Calculated properties

initially bare amorphous InGaZnO4, after replacing 6.0 O per nm² by 2 Br each, 1.16 nm² cell by r2SCAN+rVV10 (remark: a rebuilt layer, which a real surface needn't reach; one patch of a glass that a learned potential made) -> mean Bader charge (added Br bonded to 1 Ga) -0.50 e, mean Br-Ga bond length (added Br bonded to 1 Ga) 2.265 Å
3-atom Ru cluster on α-cristobalite SiO2(101) at 4.9 F nm⁻², unreacted on the surface by GGA-PBEsol (remark: the same calculation in r2SCAN+rVV10 missed its lab check; rests on an intact structure that is metastable against reacting with the surface) -> energy of the heaped or upright form less the flat-lying form -0.32 eV
clean Si(001)-2×1 with rebonded SB steps, reaction SiH3CH3(g) → SiH2CH3* + H* (dissociative adsorption) at the two atoms of the upper terrace's last dimer (bare Si and bare Si), 4.73 nm² cell by RPBE//r2SCAN+rVV10 (remark: r2SCAN+rVV10 missed its lab check on barriers; a structure isn't fully relaxed; the steps were kept buckled, though a level form with spins is lower in some methods) -> activation barrier (from the adsorbed state) 0.25 eV, overall barrier (largest rise from any state to a later one) 0.28 eV